Calculated properties

- IrNiGeSi in Pm, no. 6, -2.25% biaxial strain in the (001) plane: DFT (PBEsol) volume per atom 13.4 A^3/atom
- PNbS₅ in Pm, no. 6: WC (remark: doubtful: the gap is so narrow that the bands may be crossed or inverted) computed bandgap energy 0.06 eV
- ThB₁₂ in Fm3̄m, no. 225, at 10 GPa: r2SCAN+rVV10 volume per atom 8.1 A^3/atom
- ZnSe, +2% biaxial strain in the (111) plane, other dimensions held: WC strain energy 6.538 meV/atom
- CuCoSeTe in R3m, no. 160: PET-OMat-S (machine-learned potential) (remark: without LO-TO splitting) highest phonon wavenumber at q = 0 (without LO–TO splitting) 185 1/cm
- PbO in Cmce, no. 64: rev-vdW-DF2 D_calc 9.715 g/cm^3, mean nearest-neighbour (NN) spacing 2.253 Å, a-axis lattice constant 4.935 Å, cell parameter along the b axis 5.142 Å, cell parameter along the c axis 12.03 Å, average distance from the Pb site to its 4 nearest neighbors 2.423 Å [experiment: PbO (red, tetragonal (litharge), P4/nmm): density = 9.35 g/cm³ (303 K, X-ray)]
- TiSiC₂ in R3m, no. 160, +2.4% uniaxial strain along [0001]: DFT (PBEsol) average lateral strain -0.490 %
- La₅YO₉ in R3, no. 146: rSCAN computed bandgap energy 4.32 eV
- SrAgSCl in P4/nmm, no. 129: BLYP conduction-band effective mass 0.29 mₑ
- MgZn in P6̄m2, no. 187, +1.5% biaxial strain in the (0001) plane: r2SCAN meta-GGA lowest zone-center optical phonon frequency (negative if imaginary) 140.3 1/cm
- IrS₂ in Pnma, no. 62: r2SCAN meta-GGA computed bandgap energy 0.62 eV [experiment: optical gap = 0.9 eV (298 K)]
- In₂Cu in Fm3̄m, no. 225: DFT (PBE) volume per atom 21.7 A^3/atom
- 2H-SiGe: DFT (PBEsol) volume per atom 21.4 A^3/atom
- BiSb₃Te₆ in Pm, no. 6, -1% uniaxial strain along [010]: PBE+D3(BJ) maximum distance from Sb to its first-shell neighbors 3.201 Å, average lateral strain 0.333 %
- WMoRh₆ in P6̄m2, no. 187: AM05 (remark: doubtful: it includes the strain energy of another functional's geometry) heat of formation -0.27 eV/atom
- GaAlN₂ in P3m1, no. 156, +1% biaxial strain in the (0001) plane: DFT (PBE) strain energy 2.866 meV/atom, half-trace of the in-plane stress tensor (compression negative) 4.101 GPa
- TiAl in P-6m2, +1.6% biaxial strain in the (11-20) plane: PET-OMat-S (machine-learned potential) strain energy 4.811 meV/atom, half-trace of the in-plane stress tensor (compression negative) 2.703 GPa
- HfZr₃Ti₂N₆ in Cm, no. 8: PET-OMat-S (machine-learned potential) (remark: without LO-TO splitting) highest phonon wavenumber at q = 0 (without LO–TO splitting) 544 1/cm
- cubic LaAlO3 in Pm-3m, +2.4% biaxial strain in the (001) plane: DFT (PBEsol) (remark: without LO-TO splitting) highest phonon wavenumber at q = 0 (without LO–TO splitting) 734 1/cm
- SiGeO₄ in F4̄3m, no. 216: DFT (PBE) (remark: doubtful) mh* (harmonic average over directions) 1.718 mₑ
- Hf₂Nb in P3̄m1, no. 164, at 2 GPa: PW91 near-Fermi-level density of states (DOS, window half-width ≈ 0.2 eV) 0.935 states/eV per atom
- CdZnS2 in P3m1, -3% biaxial strain in the (11-20) plane, other dimensions held: Stillinger-Weber (force field) lowest zone-center optical phonon frequency (negative if imaginary) 117.1 1/cm
- cubic SrHfO₃ in Pm3̄m, no. 221: PET-OMAD-S+D3(BJ) (machine-learned potential) (remark: without LO-TO splitting) highest phonon wavenumber at q = 0 (without LO–TO splitting) 601 1/cm
- MnZnCr3O8 in P63mc: PBE+U heat of formation -1.99 eV/atom
- Ag₅CuGe₂ in Pmm2, no. 25, on the lattice of Ag5CuSn2: PW91 near-Fermi-level density of states (DOS, window half-width ≈ 0.2 eV) 0.300 states/eV per atom
- HfVO₄ in R3̄m, no. 166: LAK near-Fermi-level density of states (DOS, window half-width ≈ 0.2 eV) 0.471 states/eV per atom, electron spin polarization in an energy window around EF 100 %, largest atomic spin magnetic moment 1.153 Bohr magnetons
- CaAu₂Cd in Fm3̄m, no. 225: optB88-vdW B0 68 GPa
- HfSiO4 in C2, at 4 GPa: HSE06@PBE computed direct gap Eg,dir 7.216 eV
- Hg₄Se₃Te in Pmm2, no. 25: DFT (PBEsol) B0 49 GPa
- Ni₂GaAl₂ in P3m1, no. 156, +3% shear strain between [11-20] and [0001]: DFT (PBEsol) near-Fermi-level density of states (DOS, window half-width ≈ 0.2 eV) 0.268 states/eV per atom, strain energy 2.914 meV/atom, shear stress σs 2.424 GPa
- Pb2Bi2Se5 in P-3m1, +1% biaxial strain in the (0001) plane: rev-vdW-DF2 strain energy 1.158 meV/atom, half-trace of the in-plane stress tensor (compression negative) 0.744 GPa
- MgZnCl₄ in P4̄m2, no. 115: HSE06@PBE computed direct gap Eg,dir 5.639 eV